Sb substituting for P (Sb_P) in CsVP2S7 [C2] (1/6 substitution) was studied in optB88-vdW (remark: doubtful: it includes the strain energy of another functional's geometry), where its substitution energy E_sub equals 0.81 eV.
A neutral F monovacancy (V_F) (site 3 of 3) in chromium(V) fluoride [C2/c] (simulation box of 36 atoms) was studied in HSE06, where its calculated energy gap between occupied and unoccupied states equals 1.823 eV, its net spin magnetization integrated over the cell equals 7 Bohr magnetons and its max. atomic spin moment ms equals 1.655 Bohr magnetons.